- amorphous Al2O3 surface at a coverage of 7.2 F atoms per nm², surface Al atom (bonded to F and 4 O, and to F of the adsorbate; 3.5 Å below the adsorbate-free surface's top heavy atom) beside reacted NF3 (split into NO (with O from the slab, with no bond to the surface) and 3 × F (on Al)), surface coverage 0.90 nm⁻²: HSE06 ΔSCF on r²SCAN+rVV10 geometries (remark: its lab check passed, but had no case like this; one small patch, and a learned potential made the glass; the surface is metastable, as it has a lower form; its calibration, in a metal, may not carry over; other products may be lower) Al 2p3/2 core-electron binding energy (CEBE) from the adsorbate-free substrate's vacuum level on a scale anchored to one measured line 81.67 eV
- clean RuAl(110), surface Al atom (bonded to 6 Ru and 3 Al, and to O of the adsorbate; 0.1 Å above the adsorbate-free surface's top heavy atom) beside intact adsorbed EtCOOH, surface coverage 1.00 nm⁻²: RPBE ΔSCF on r²SCAN+rVV10 geometries (remark: its lab check passed, but had no case like this; its calibration, in a metal, may not carry over) Al 2p3/2 core-level binding energy relative to EF (calibrated against one experimental peak) 72.35 eV
- Ru(0001), with a quarter layer of O in hcp hollows (2×2), Al atom (bonded to 2 C, and to O and Ru of the surface) of intact adsorbed AlMe3, coverage 0.99 per nm²: RPBE ΔSCF on r²SCAN+rVV10 geometries (remark: its lab check passed, but had no case like this; partly dissociated, with a bond stretched by over 18%; its calibration, in a metal, may not carry over; at best metastable, as a reacted form is lower) Al 2p3/2 core-level binding energy relative to EF (calibrated against one experimental peak) 73.41 eV
- clean NiAl(110), surface Al atom (bonded to 6 Ni and 3 Al, and to C of the adsorbate; 0.1 Å below the adsorbate-free surface's top heavy atom) beside reacted hexafluorobutadiene (split into 2 × F (on Al) and C4F4 (on Al and Ni)), surface coverage 1.08 nm⁻²: PBEsol ΔSCF on r²SCAN+rVV10 geometries (remark: its lab check passed, but had no case like this; its calibration, in a metal, may not carry over; other products may be lower) Al 2p3/2 core-level binding energy relative to EF (calibrated against one experimental peak) 72.71 eV
- pristine Al(111), surface Al atom (bonded to 6 Al, and to Cl of the adsorbate; 0.4 Å above the adsorbate-free surface's top heavy atom) beside adsorbed atomic Cl, surface coverage 0.91 nm⁻²: RPBE ΔSCF on r²SCAN+rVV10 geometries (remark: its lab check passed, but had no case like this) Al 2p3/2 core-level binding energy relative to EF (calibrated against one experimental peak) 73.03 eV, Al 2p3/2 relative binding energy (substrate line set to zero) 0.38 eV
- clean AlN(10-10), surface Al atom (bonded to 3 N, and to C of the adsorbate; 0.1 Å below the adsorbate-free surface's top heavy atom) beside reacted SiMe4 (split into C3H9Si (on Al and N) and CH3 (on Al)), surface coverage 1.08 nm⁻²: r²SCAN ΔSCF on r²SCAN+rVV10 geometries (remark: its lab check passed, but had no case like this; its calibration, in a metal, may not carry over; other products may be lower) Al 2p3/2 core-electron binding energy (CEBE) from the adsorbate-free substrate's vacuum level on a scale anchored to one measured line 78.24 eV